Calculated properties

PBEsol (partly with r2SCAN force constants) + T-matrix and Boltzmann transport gives Rh on Si's site in diamond cubic Si [Fd-3m] (charge +1, no free-carrier scattering, 1e20 defects/cm³) (remark: the same calculation in r2SCAN missed its lab check on dopants that give free carriers; from a small supercell, whose images affect the defect strongly) a mean phonon-defect scattering rate from the mass change alone (1 THz) of 0.27 ns⁻¹, a mean phonon-defect scattering rate from the mass change alone (1.5 THz) of 1.9 ns⁻¹, a mean phonon-defect scattering rate from the mass change alone (2 THz) of 11 ns⁻¹, a mean phonon-defect scattering rate from the mass change alone (3 THz) of 170 ns⁻¹, a mean phonon-defect scattering rate from the mass change alone (4 THz) of 54 ns⁻¹ and a mean phonon-defect scattering rate from the mass change alone (6 THz) of 46 ns⁻¹.
r2SCAN+rVV10 gives bare anatase TiO2(101) after chlorine-for-oxygen substitution (1.7 O nm⁻² replaced, Cl:O exchange ratio 2:1) (1.16 nm² cell) (remark: from a provisional projection) a mean ICOHP of the intact back bonds to O before the modification (surface Ti bonded to 1 Cl of the added atoms) of -4.33 eV and a mean ICOHP of the intact back bonds to O after the modification (surface Ti bonded to 1 Cl of the added atoms) of -4.40 eV.
transition-state theory on r2SCAN+rVV10 predicts that the reaction O-[C4H12NSi]* + HfCl4 → O-HfCl3* + [C4H12NSi]Cl* at a full inhibitor layer of (dimethylamino)trimethylsilane (bound by SiMe3(NMe2) → SiC4H12N* + CH3*; 0.9 per nm²) on bare amorphous Al2O3 surface (1.11 nm² cell, gas at 10 Pa) (remark: not checked against measurements; from a constrained structure, not a true saddle; one patch of a glass that a learned potential made; the product can fall back, so it assumes a further step that takes 1 s; with estimated vibrations) has a log10 of the net rate per site in s⁻¹, ignoring competing reactions (150 °C) of -16.4, a log10 of the net rate per site in s⁻¹, ignoring competing reactions (250 °C) of -10.8 and a log10 of the net rate per site in s⁻¹, ignoring competing reactions (350 °C) of -8.4.
r2SCAN on r2SCAN+rVV10 geometries predicts that one NO molecule in hydrogenated amorphous silicon, with 10% H (modelled as H12Si108) (at one cell's lowest site, centred 2.74 Å from the nearest atom of the undisturbed glass, closest contact O to H 2.59 Å) (remark: not checked against measurements; a learned potential made the glass; the search can miss sites where the gas takes an electron or reacts; for the intact gas, which may also react with the glass) has a solution energy (from the free gas, negative if bound) of -0.19 eV.
a mean-field microkinetic model on rev-vdW-DF2 (worse than guessing on published processes) gives thermal ALD growth of Ir on Ir(111) with [(η⁵-C5H4Et)Ir(CO)2] in the first half-cycle and H2 in the second (doses: 10 Pa for 2 s then 100 Pa for 10 s, with 5 s purges) (remark: this model missed its lab check; the precursor already loosens a ligand as it lands; the model has no sink for the precursor's carbon, so any that stays limits growth; no growth of Ir, with solid C favoured; that may be false, as this functional puts deposition too far uphill; not yet steady) a net Ir growth per cycle (100 °C) of 0.12 atoms/nm².
HSE predicts that a Hf atom occupying a Si lattice site in β-trisilicon tetranitride (net spin 1 μB at charge -1 and 0 μB at charge -2) has a transition level above valence band (-1/-2) of 5.04 eV and a transition level below conduction band (-1/-2) of 0.73 eV.
HSE06 + Boltzmann transport with a constant mean free path predicts that Bi5Cu4S10 [C2/m] (r2SCAN structure, axes b < c < a) (remark: the same calculation in r2SCAN missed its lab check; so anisotropic that a polycrystal's value can lie far from the mean) has an apparent carrier density from the size of the mean Hall coefficient at 295 K of 0.252 ×10²² cm⁻³ and a Hall mobility at 295 K per nm of mean free path of 3.54 cm²/(V s).
DFT-LDA predicts that w-GaN:Sc with Sc at 25% of cation sites, located in every other (0001) cation plane (stress-free, Ga36Sc12N48 cell, lowest unconstrained path found for polarization reversal in 48 formula units) (remark: not checked against measurements) has a switching barrier of 93.2 meV per formula unit.
rev-vdW-DF2//r2SCAN+rVV10 gives the reaction [C6H17N2Si]* + Ru(tmm)(CO)3 → [C6H17N2Si]Ru(tmm)(CO)2* + CO (Ru(tmm)(CO)3 = tricarbonyl(trimethylenemethane)ruthenium) at a full inhibitor layer of bis(dimethylamino)dimethylsilane (bound by SiMe2(NMe2)2 → SiC6H17N2* + ½ H2; 1.9 per nm²) on bare Ru(0001) (1.57 nm² cell) (remark: not checked against measurements; an unconfirmed saddle) a transition-state energy (relative to the separated reactants) of 1.51 eV and an activation barrier (from the adsorbed state) of 1.91 eV.
rev-vdW-DF2 predicts that the reaction Al(iPr-amd)(CH3)* → Al(iPr-amd)* + CH3* on Al/Ni-terminated NiAl(110) (iPr-amd: N,N'-diisopropylacetamidinate) (remark: this method missed its lab check) has an activation barrier from the adsorbed reactant of 0.70 eV.
HSE06 ΔSCF on r2SCAN+rVV10 geometries predicts that a C atom (in C2H5S; bonded to 2 H, C and S) of the adsorbed product of the step OH* + EtSH → SEt* + H2O on hydroxyl-covered wurtzite-type ZnO(0001) bearing 5.6 bridge-bonded OH groups per square nanometer (coverage 0.92 per nm²) (remark: its lab check passed, but had no case like this; the slab has an unscreened polarization field; the slab's own field lowers the top's lines by roughly 0.2 eV against the substrate's; the product may have lower forms) has a core-level C 1s binding energy (from the vacuum level of the adsorbate-free surface, calibrated to one measured line) of 288.92 eV.
RPBE//rev-vdW-DF2 predicts that an adlayer of HCOO on W(110) (1.14 nm² cell) has a mean formation energy per adsorbate (0.9 per nm², against H2O(g), CH4(g) and H2(g)) of 0.98 eV, a mean formation energy per adsorbate (7.0 per nm², against H2O(g), CH4(g) and H2(g)) of 0.82 eV, a mean formation energy per adsorbate (7.9 per nm², against H2O(g), CH4(g) and H2(g)) of 1.10 eV and a mean formation energy per adsorbate (8.8 per nm², against H2O(g), CH4(g) and H2(g)) of 1.37 eV.
rev-vdW-DF2//r2SCAN+rVV10 gives the etch step (*O)3Si(OH) + HF(g) + HF(g) → (*O)2SiF(OH) + *OH + HF(g) (HF breaking the Si-O back bond, with a second HF as the proton's relay) on α-cristobalite SiO2(101) with 4.9 single silanols per nm² (1.63 nm² cell) (remark: not checked against measurements) a co-adsorption energy of both molecules before reaction (negative if bound) of -1.24 eV, a reaction energy (from the separated reactants to the separated products) of 0.14 eV, a reaction energy (from the separated reactants to the separated products, at the best site found) of -0.34 eV and a reaction energy (from the separated reactants to the adsorbed products, before desorption) of -0.43 eV.
ωB97M-V/SMD//B3LYP-D4 with no outer waters gives the transformation of the [GeF3(OH)(H2O)2] octahedron into the [GeF3(OH)(H2O)] trigonal bipyramid in water (spin multiplicity 1 for both) (balanced by liquid water) (remark: not checked against measurements) a standard Gibbs energy change at 25 °C of 3.8 kJ/mol.
RPBE//rev-vdW-DF2 predicts that the reaction Mo(N(CH3)2)4* → Mo(CH3NCH2)(N(CH3)2)3* + H* on Mo(110) precovered with 11.4 O per nm² (1.75 nm² cell) (remark: includes a transfer of charge that depends on the cell, and is probably overstated; an adsorbed state may be short-lived; it may split as it lands; the layer has a lower arrangement that the search missed) has an activation barrier from the adsorbed reactant of 2.04 eV.
HISS predicts that a Se vacancy with added F near the interface of amorphous HfO2 on monolayer WSe2 (1.6 Å into the monolayer WSe2 from interface 1) (remark: one site in one model; includes a wider rearrangement of the stack; its depth differs with its charge; not checked against measurements) has a binding energy (positive if bound) relative to a free F atom (charge -1 before and after) of 5.28 eV, a binding energy (positive if bound) relative to a free F atom (charge -2 before and after) of 5.85 eV, a binding energy (positive if bound) relative to a free F atom (Fermi level at mid-gap of monolayer WSe2) of 5.15 eV and a binding energy (positive if bound) relative to a free F atom (Fermi level at the CBM of monolayer WSe2) of 5.85 eV.
unimolecular rate theory on r2SCAN-D4//PBE0-D3(BJ) gives gaseous Ti(N(CH3)2)4 (10 Pa in 100 Pa of N2) (remark: the same calculation in ωB97M-V missed its lab check on main-group rates) a log10 of the total one-step unimolecular decomposition rate in s⁻¹ (100 °C) of -10.7, a log10 of the total one-step unimolecular decomposition rate in s⁻¹ (200 °C) of -4.3, a log10 of the total one-step unimolecular decomposition rate in s⁻¹ (300 °C) of -0.2, a log10 of the total one-step unimolecular decomposition rate in s⁻¹ (400 °C) of 2.1 and a temperature at which the total one-step unimolecular decomposition rate reaches 0.01 s⁻¹ of 250 °C.
r2SCAN+rVV10 predicts that the reaction Si2H5* + H* → SiH2* + SiH4(g) (elimination from an adsorbed fragment; the group's SiH3 leaves with the other site's H, and its Si atom bonds to that site) at the two atoms of one dimer (Ge-Si2H5 and Ge-H) on otherwise H-covered Si(001) with a (2×1) reconstruction (2.36 nm² cell) has a zero-point correction to the activation barrier of -0.07 eV and a zero-point correction to the reaction energy (to the separated products) of -0.04 eV.
ωB97M-V//ωB97X-D3(BJ) predicts that the splitting of a free GeF2 molecule into neutral GeF and F fragments (remark: not checked against measurements) has a bond dissociation energy at 0 K of 5.64 eV.
ωB97M-V//ωB97X-D3(BJ) gives the splitting of a free NbO2Br molecule into neutral NbO2 and Br fragments (remark: not checked against measurements) a bond dissociation energy at 0 K of 4.08 eV.
RPBE on r2SCAN+rVV10 geometries predicts that a parallel-plate capacitor of wurtzite-type Al0.67Sc0.33N(0001) with both Pt(111) plates grounded (8 cation planes thick, ordered alloy with zigzag chains of the rarer cation, fcc Pt strained to fit the film, abrupt single-domain model, with Mg in place of all the outermost cations at its top interface, polarized away from the top interface) (remark: the same calculation in HSE06 missed its lab check) has an electron barrier (interface that the polarization points away from) of 1.89 eV, an electron barrier (interface that the polarization points toward) of 1.88 eV, a hole barrier (interface that the polarization points away from) of 1.04 eV and a hole barrier (interface that the polarization points toward) of 1.04 eV.
r²SCAN predicts that polar orthorhombic HfO2 whose cation sites are 6.25% Y and 3.12% Ti, with 1.56% of the O sites vacant to compensate (stress-free, one quasi-random Hf29Y2TiO63 cell, single domain, axis 1 the long one and 3 along the polarization as counted from fluorite) (remark: not checked against measurements) has a piezoelectric constant e33 of -1.18 C/m², a piezoelectric constant e31 of -1.91 C/m², a piezoelectric constant e32 of -1.42 C/m², a piezoelectric constant e15 of -0.24 C/m² and a piezoelectric constant e24 of 0.65 C/m².
transition-state theory on PBE0-D3(BJ) predicts that the gas-phase reaction Ti(NEtMe)4 → TiH(NEtMe)3 + MeN=CHMe (remark: not checked against measurements) has a log10 of the high-pressure rate constant in s⁻¹ (200 °C) of -9.1, a log10 of the high-pressure rate constant in s⁻¹ (300 °C) of -5.3 and a log10 of the high-pressure rate constant in s⁻¹ (400 °C) of -2.6.
LAK on r2SCAN geometries gives an O atom (bonded to 2 In and 2 Ga; 2.69 Å from the defect) at an O vacancy holding one H (charge -1; as H on metal; the missing O was bonded to 1 In, 1 Ga and 2 Zn; nearest metals Zn at 1.6 Å, Zn at 1.9 Å, Ga at 2.2 Å, In at 2.6 Å and Ga at 3.0 Å) in amorphous InGaZnO4 generated with a cooling rate of 3 K/ps (remark: such values missed their lab check; a learned potential made the glass; metals trap two of the electrons, and in HSE06 such forms are almost never as stable as charge +1) a quadrupole coupling C_Q of ¹⁷O of -3.75 MHz.